DFT results

1. FeIr3 [I4/mmm, No. 139]: r²SCAN volume 13.8 Å3/atom
2. HfPt12Sn3 [P4/mmm, No. 123]: r²SCAN volume 16.3 Å3/atom
3. Nb2Ru5B2Sb [P4/mbm, No. 127]: r²SCAN volume 13.3 Å3/atom
4. Ca3Mg2Cu4 [C2/m, No. 12]: r²SCAN volume 21.9 Å3/atom
5. Y2GeSe4 [Fd-3m]: r2SCAN+rVV10 volume 28.8 Å3/atom
6. Mn6Sn2CN [P4/mmm]: r²SCAN volume 13.9 Å3/atom
7. Ti3VZn2 [P4/mmm]: r²SCAN volume 15.6 Å3/atom
8. KTlCaCl4 [I4mm, No. 107]: r2SCAN+rVV10 volume 31.2 Å3/atom
9. CsRbGeSe2S [C2/m, No. 12]: r2SCAN+rVV10 volume 34.2 Å3/atom
10. RbTl(SeH)2 [I4/m, No. 87]: r2SCAN+rVV10 volume 23.2 Å3/atom
11. Ba2MgAu4In3 [P-4m2]: r²SCAN volume 26.2 Å3/atom
12. BaPb5S6 [C2/m]: r2SCAN+rVV10 volume 27.3 Å3/atom
13. Pt6Zn5In [Immm, No. 71]: r²SCAN volume 14.7 Å3/atom
14. La2Ni15Cu2 [R-3m, No. 166]: r²SCAN volume 12.8 Å3/atom
15. Pt2BrCl [R3m, No. 160]: r2SCAN+rVV10 volume 20.8 Å3/atom
16. Li2ZnGeF6 [R3, No. 146]: r²SCAN volume 11.1 Å3/atom